ErFeB4 (space group Pbam) by DFT-r2SCAN → V_zz(Fe) -1.21 ×10²¹ V/m², quadrupole asymmetry parameter for iron 0.50
Hf2NiP2 (space group P6_3/mmc) by DFT-r2SCAN → V_zz(Hf) -1.88 ×10²¹ V/m², quadrupole asymmetry parameter for hafnium 0.00, Hf NQCC (absolute value) 153 MHz, highest nuclear quadrupole resonance frequency of hafnium 32.8 MHz, V_zz(Ni) 0.04 ×10²¹ V/m²
BaMg2PdZn (space group P4/mmm) by DFT-r2SCAN → V_zz(Ba) -0.38 ×10²¹ V/m², quadrupole asymmetry parameter for barium 0.00, Ba NQCC (absolute value) 2.17 MHz, highest nuclear quadrupole resonance frequency of barium 1.08 MHz, V_zz(Mg) -3.47 ×10²¹ V/m², quadrupole asymmetry parameter for magnesium 0.23
perovskite SrIrO3 by DFT-r2SCAN → V_zz(Sr) -4.82 ×10²¹ V/m², quadrupole asymmetry parameter for strontium 0.96, Sr NQCC (absolute value) 35.6 MHz, highest nuclear quadrupole resonance frequency of strontium 5.46 MHz